Calculated properties

Crystal & System & Functional & Remark & Result \\
\hline
Σ9 (114)[1-10] symmetric tilt grain boundary in rock-salt TiN & - & RPBE & not checked against measurements & separation work 1.66 J m⁻² \\
the Σ99 (557)[1-10] symmetric tilt grain boundary in diamond-cubic Si & - & r2SCAN & not checked against measurements; a lower structure may exist; may depend on the cell's size & separation work 2.68 J m⁻² \\
Σ49 (9-14)[11-2] symmetric tilt grain boundary in fcc Ir & - & r2SCAN & not checked against measurements; the work of separation may be too high; may not be converged & separation work 4.68 J m⁻² \\
(21$\bar{3}$3) twin boundary in MoP with the WC structure & - & RPBE & not checked against measurements & separation work 2.29 J m⁻² \\
Σ85 (920)[001] symmetric tilt grain boundary in fcc Al & - & PBEsol & not checked against measurements & separation work 1.77 J m⁻² \\
the Σ27 (115)[1-10] symmetric tilt grain boundary in bcc W & - & RPBE & not checked against measurements & separation work 4.64 J m⁻² \\
Σ5 (210)[001] symmetric tilt grain boundary in β-Sn & - & r2SCAN & not checked against measurements; r2SCAN puts another bulk phase lower & separation work 0.82 J m⁻² \\
Σ5 (670)/(9$\bar{2}$0) asymmetric tilt grain boundary with a [001] tilt axis in FCC Cu & - & r2SCAN & not checked against measurements & separation work 2.76 J m⁻² \\
the Σ11 (441)/(-2-25)[1-10] asymmetric tilt grain boundary in rock-salt MgO & - & HSE06 & not checked against measurements & separation work 2.24 J m⁻² \\
the Σ3 (55-7)/(-1-13)[1-10] asymmetric tilt grain boundary in diamond-cubic C & - & r2SCAN & not checked against measurements; a lower structure may exist; may depend on the cell's size & separation work 7.73 J m⁻² \\
Σ33 (714)[11$\bar{2}$] STGB in CsCl-type IrAl & - & r2SCAN & not checked against measurements & separation work 3.21 J m⁻² \\
Σ9 [1$\bar{1}$0] ATGB with (111) and ($\bar{1}$$\bar{1}$5) boundary planes in Au (fcc) & - & r2SCAN & not checked against measurements; the work of separation may be too high; may depend on the cell's size & separation work 1.66 J m⁻² \\
Σ5 (310)[001] symmetric tilt grain boundary in fluorite CoSi2 & - & r2SCAN & not checked against measurements; may include another fault beside the boundary; a lower structure may exist & separation work 3.41 J m⁻² \\
Σ41 (443)[1-10] symmetric tilt grain boundary in bcc Ta & - & RPBE & not checked against measurements; may depend on the cell's size & separation work 3.76 J m⁻² \\
the Σ3 (110)/(114)[1-10] asymmetric tilt grain boundary in CsCl-type RhAl & - & r2SCAN & not checked against measurements & separation work 3.05 J m⁻² \\
Sigma 17 (410)[001] symmetrical tilt GB in germanium with the diamond structure & - & r2SCAN & not checked against measurements & separation work 1.73 J m⁻² \\
C11b WSi$_2$ (213) twin boundary & - & PBEsol & not checked against measurements & separation work 4.62 J m⁻² \\
the bcc Mo(110) / 7.1 B atoms per nm² / bcc Mo(110) junction & listed from the bottom up, close-packed rows parallel & RPBE & the same calculation in r2SCAN missed its lab check; an idealized interface & separation energy per unit area at the weakest plane 4.82 J m⁻² \\
hcp-Os symmetric tilt GB, GB plane (10$\bar{1}$5), tilt axis [1$\bar{2}$10] & - & RPBE & not checked against measurements & separation work 4.40 J m⁻² \\
Σ83 (735)[11-2] symmetric tilt grain boundary in rock-salt TaC & - & RPBE & not checked against measurements & separation work 3.28 J m⁻² \\
the (201)[010] symmetric tilt grain boundary in rutile SnO2 & - & r2SCAN & not checked against measurements; may depend on the cell's size & separation work 1.61 J m⁻² \\
junction of (110)-oriented bcc molybdenum and (111)-oriented fcc copper with 7.8 atoms of nitrogen per nm² between them & listed from the bottom up, matched at 11:14 surface cells, strained by up to 1.7%, each crystal's close-packed rows turned from the last one's by 4° & RPBE & the same calculation in r2SCAN missed its lab check; an idealized interface & separation energy per unit area at the weakest plane 1.33 J m⁻² \\
Σ25 (430)[001] symmetric tilt grain boundary in CsCl-type RuAl & - & PBEsol & not checked against measurements; may depend on the cell's size & separation work 3.92 J m⁻² \\
(401) twin domain boundary in β-Ga$_2$O$_3$ & - & r2SCAN & not checked against measurements & separation work 1.61 J m⁻² \\